First-principles data

According to DFT-r2SCAN, the a-La₂Sr₂O₅/4H-SiC interface (remark: a learned potential made the glass) has a gate insulator density ρ_ins of 4.973 g/cc and an insulator ε∞ of 3.597.
According to r2SCAN with HSE06's opening, amorphous SiO2/largely crystalline HfO2 with an oxide layer of 75% Ge and 25% Mg (remark: a learned potential made the glass) has a theoretical band gap of the slab of 4.665 eV.
According to r2SCAN+rVV10, a Cu₃Au(111) coating on TiO₂(100) (rutile structure) has a film–substrate separation of 1.99 angstrom.
At the dielectric-dependent PBE0 level, the a-Ta₀.₆Si₀.₄O₂.₃/Ge interface (remark: a learned potential made the glass; this method failed its lab check) shows a theoretical Eg of the dielectric of 6.379 eV.
At the r2SCAN+rVV10 with HSE06 band edges level, a Co(0001) coating on Ta₂O₅(111) (B-type pentoxide structure) shows an n-type Schottky barrier of 1.15 eV.
At the r2SCAN with HSE06 band edges level, the HfSi₂/Si(110) contact, with Sb segregated at the interface (remark: this method failed its lab check) shows an n-type Schottky barrier of 0.31 eV and a p-type Schottky barrier of 0.81 eV.
At the r2SCAN+rVV10 level, Re(101̄1)/AgAuF₄(101) shows a closest atomic contact across the interface of 1.96 angstrom and an interfacial dipole energy of -2.14 eV.
According to r2SCAN+rVV10, Fm-3m Ir(110) on Pnma YCuS2(001) (remark: this method failed a lab check: work of separation) has a work per unit area to separate the interface into two free surfaces of 1.96 J m⁻².
At the r2SCAN+rVV10 with HSE06 band edges level, Fm-3m Rb2PtCl6(110) on P-4m2 Si3Ge(112) [diamond structure (110)] shows a valence band step from Si₃Ge to Rb₂PtCl₆ of -1.53 eV and a conduction band step from Si₃Ge to Rb₂PtCl₆ of 0.66 eV.
At the r2SCAN+rVV10 with HSE06 band edges level, TiS₃ monolayer in contact with TiTe₂ (remark: this method failed a lab check: a barrier's change between two contacts, against spectra) shows an n-type Schottky barrier of 0.415 eV and a p-type Schottky barrier of 0.70 eV.
At the r2SCAN+rVV10 level, Nb(110)/InGaP₂(100) [zincblende (110)] shows a closest atomic contact across the interface of 2.39 angstrom and an interfacial dipole energy of 0.19 eV.
At the r2SCAN+rVV10 level, HfO₂(010) (Pbca)/Fe(110) (remark: this method missed its lab check) shows a clamped-ion relative permittivity of the film in the thickness direction of 4.88.
At the DFT-HSE06 level, interfacial F interstitial, TiGe₂(010) on Ge(001) (1.24×10¹⁴ atoms/cm²) (remark: another sort of site lies lower; an idealized interface; the same calculation in r2SCAN failed its lab check) shows an n-type SBH of 0.62 eV and a hole Schottky barrier height of 0.13 eV.
At the a dielectric-dependent hybrid with spin–orbit coupling level, a LaAl₀.₇₅Y₀.₂₅O₃/PbTiO₃ heterostructure grown on SrTiO₃(001) (remark: this method failed a lab check: barrier for electrons) shows a conduction band step from LaAl₀.₇₅Y₀.₂₅O₃ to PbTiO₃ of -2.878 eV.
At the r2SCAN with HSE06 band edges level, the Pd₂Ga/4H-SiC(0001) contact (remark: this method failed its lab check) shows an n-type Schottky barrier of 1.45 eV and a p-type Schottky barrier of 1.69 eV.
At the DFT-r2SCAN level, the Dy/CdSe(0001) contact shows an energy per unit interface area of -2.65 J m⁻².
According to r2SCAN+rVV10, TiSi₂(001) (Fddd)/BaCu₂O₂(001) has a closest atomic contact across the interface of 1.86 angstrom and an interfacial dipole energy of 2.19 eV.
According to r2SCAN+rVV10, I4/mmm SrO2(001) on P63mc CdBr2(0001) [4H polytype] has a work per unit area to separate the interface into two free surfaces of 0.30 J m⁻², a closest atomic contact across the interface of 3.17 angstrom and an interfacial dipole energy of -0.06 eV.
At the r2SCAN with HSE06 band edges level, the NbAu₂/In₂AsP(001) contact (remark: this method failed its lab check) shows an n-type Schottky barrier of -0.02 eV and a p-type Schottky barrier of 0.77 eV.
According to r2SCAN+rVV10 with HSE06 band edges, P-3m1 MgI2(0001) on R-3 ZnGeO3(0001) has a valence band step from ZnGeO₃ to MgI₂ of 0.44 eV and a conduction band step from ZnGeO₃ to MgI₂ of 0.12 eV.
According to DFT-r2SCAN, the ZrH/Si(100) contact has an energy per unit interface area of -0.29 J m⁻².
According to a dielectric-dependent hybrid with spin–orbit coupling, a PbSnO₃/Ba₀.₅Pb₀.₅TiO₃ heterostructure grown on PbSnO₃(001) has a valence band step from Ba₀.₅Pb₀.₅TiO₃ to PbSnO₃ of -0.041 eV, a theoretical energy gap of PbSnO₃ of 3.003 eV and a theoretical energy gap of Ba₀.₅Pb₀.₅TiO₃ of 2.653 eV.
At the r2SCAN+rVV10 level, Cu(001) on Sb2O3(100) (valentinite structure) shows a film–substrate separation of 2.27 angstrom.
At the r2SCAN+rVV10 level, Pnma PtSi(011) on C2/c Ta2O5(100) shows a closest atomic contact across the interface of 1.68 angstrom and an interfacial dipole energy of 0.52 eV.